compound	space group	case	method	remark	result
ZnGaInO4	P2/m	V_O-V_O, Ga and Zn ordered in rows, charge +1, spin 1/2, on the O site with 3 In and 1 Zn at a mean 2.12 Å and the O site with 3 In and 1 Zn at a mean 2.12 Å, about C2h symmetry, nucleus: Ga with 5 O at 1.88 to 2.15 Å, 3.62 Å from the atom with the most spin, mean of 4 alike	HSE06 hybrid DFT	this charge is never the stable one; the isotropic part lacks core polarization	principal ⁶⁹Ga hyperfine value (smallest in size) 14.9 MHz; principal ⁶⁹Ga hyperfine value (middle in size) 15.1 MHz; principal ⁶⁹Ga hyperfine value (largest in size) 15.5 MHz
hydroxylated (101) face of α-cristobalite SiO2 with 4.9 OH nm⁻² present as single silanols	-	band of the bend of OH bonded to Si (mixed with the Si-O stretch of OH bonded to Si; motion of the slab's own bonds; one mode per cell) at the reacting site before the step O-H* + Hf(MeCp)2Me(OMe) → O-Hf(MeCp)2Me* + MeOH, supercell cross-section 1.6 nm²	DFT (PBEsol)	such values missed their lab check in r2SCAN+rVV10	harmonic wavenumber 989 cm-1
HfZrO4	Pc	Mg on Hf's site next to Ta on Hf's site, polar orthorhombic phase, Hf and Zr in alternate (001) planes, charge -2, spin 1/2, about C1 symmetry, nucleus: O with 2 Zr at 2.11 to 2.18 Å, 1 Mg at 2.14 Å and 1 Ta at 2.19 Å, 2.19 Å from the atom with the most spin	HSE06 hybrid DFT	-	principal ¹⁷O hyperfine value (smallest in size) 3.76 MHz; principal ¹⁷O hyperfine value (middle in size) 5.30 MHz; principal ¹⁷O hyperfine value (largest in size) -7.48 MHz; core-polarization part of the isotropic ¹⁷O hyperfine coupling 1.74 MHz
Ge(100)-(2×1):H with one H per dimer atom	-	etch step (*Ge)2GeCl2 → the surface without it + GeCl2(g) (GeCl2 leaving; once the site has reacted with 1 HCl), supercell cross-section 1.28 nm²	HSE06-D3(BJ)//r2SCAN+rVV10	its k-points omit Γ, so the gap may be too wide	calculated gap of the thin slab with its surface states (before the step) 1.85 eV; highest occupied level of the slab (before the step, relative to vacuum) -5.44 eV; lowest unoccupied level of the slab (before the step, relative to vacuum) -3.59 eV; calculated gap of the thin slab with its surface states (after the step, with any gaseous product gone) 0.72 eV; highest occupied level of the slab (after the step, with any gaseous product gone, relative to vacuum) -5.23 eV; lowest unoccupied level of the slab (after the step, with any gaseous product gone, relative to vacuum) -4.51 eV
aqueous Si-O scission with F⁻ as the etching species (SiF3-OSi(OH)3 cluster for SiO2)	-	6 additional explicit waters, etchant concentration 1 mol/L, associative mechanism, alternative to the lowest-energy path located	LC-ωPBE-D3(BJ)/SMD//B3LYP-D4	this method missed its lab check	Gibbs energy barrier at 25 °C (largest rise from the reactants or any minimum reached first) 33.0 kJ/mol
non-crystalline In–Ga–Zn oxide with [In]:[Ga]:[Zn] = 10:1:1	-	O atom (bonded to 4 In; 3.82 Å from the defect) at an O vacancy (charge 0; the missing O was bonded to 4 In; nearest metals In at 1.8 Å, In at 2.0 Å, In at 2.4 Å, In at 2.7 Å and In at 3.9 Å)	LAK on r2SCAN geometries	such values missed their lab check; a learned potential made the glass	quadrupole coupling C_Q of ¹⁷O 1.02 MHz
Pd_Co defect 0.1 Å beneath the Co/Si-terminated (100) surface of CoSi	-	-	RPBE on rescaled rev-vdW-DF2 geometries	the same calculation in rev-vdW-DF2 missed its lab check on pure metals; the clean slab may be magnetic	substitution energy (Pd taken from solid Pd, Co returned to ferromagnetic solid Co) -0.61 eV
bare (10-10)-oriented AlN surface	-	ordered monolayer of the thiol C6H5F9S (R-SH → RS* + H*, R = 1H,1H,2H,2H-perfluorohexyl, H* on a surface anion), Γ = 2.16 molecules nm⁻², 1/cell	rev-vdW-DF2	this kind of calculation missed its lab check; such changes were mostly too negative	change in work function on coating (the step in the vacuum level, with no band bending) -0.20 eV